First-principles data

HgC₂NH₈Br₃ [P2₁/m] was studied in HSE06, where its calculated lowest direct bandgap equals 3.89 eV, its calculated band gap with SOC equals 3.77 eV and its calculated lowest direct energy gap with spin–orbit effects equals 3.80 eV. AgSO4·H2O [P-1] was studied in r²SCAN, where its single-crystal elastic constant C24 equals 2.2 GPa, its single-crystal elastic constant C25 equals -0.4 GPa, its single-crystal elastic constant C26 equals 2.3 GPa, its single-crystal elastic constant C34 equals -2.2 GPa, its single-crystal elastic constant C35 equals -0.3 GPa and its single-crystal elastic constant C36 equals 5.3 GPa. Within r²SCAN, Na2Cu2PuSe4 [C2/m] is found to have an absolute local spin moment on Pu including SOC of 4.15 μB. Within r²SCAN, Ba₂Zn₆In [P3̄m1] is found to have an electron occupation of the 5p subshell per indium atom of 3.5 and an indium 5p band centre (filled states only, Fermi level at zero) of -1.83 eV. Within r²SCAN, PbZrO₄ [I4₁/a] is found to have a mean Bader effective charge QB of Pb of 2.15 e, a mean Bader effective charge QB of Zr of 2.72 e and a mean Bader effective charge QB of O of -1.22 e. Within r2SCAN+rVV10, Y₅AlTe₄ [I4/m] is found to have a DOS at EF with SOC of 0.36 per eV per atom. Within r²SCAN, Ti₅PtZn₂ [I4/mmm] is found to have a reflectance (λ = 450 nm) of 48 %, a reflectance (λ = 550 nm) of 49 %, a reflectance (λ = 633 nm) of 55 % and a reflectance (λ = 650 nm) of 57 %. Within r2SCAN+rVV10, CsGdZnTeSe₂ [Cmcm] is found to have an effective mass of holes in the a direction of 0.22 m0, a hole effective mass along the c axis of 1.1 m0 and a hole effective mass along the b axis of 4.5 m0. Within r²SCAN, LaCoRh₂B [P4/mmm] is found to have a reflectance (λ = 450 nm) of 50 %, a reflectance (λ = 550 nm) of 56 %, a reflectance (λ = 633 nm) of 55 % and a reflectance (λ = 650 nm) of 54 %. Ba₅(BO₃)₃(CN) [C222₁] was studied in r²SCAN, where its electron occupation of the 5p subshell per barium atom equals 5.9, its band center ε_5p − E_VBM of occupied Ba states equals -10.86 eV, its electron occupation of the 2p subshell per boron atom equals 1.1, its band center ε_2p − E_VBM of occupied B states equals -3.79 eV, its electron occupation of the 2p subshell per carbon atom equals 2.5 and its band center ε_2p − E_VBM of occupied C states equals -3.46 eV. Pt8In2P [P4/mmm] was studied in r²SCAN, where its DOS at EF with SOC equals 0.38 per eV per atom. Within r²SCAN, CsPt(HF2)F4 [C2] is found to have an energy separation ΔE to the next valence band of 0.02 eV.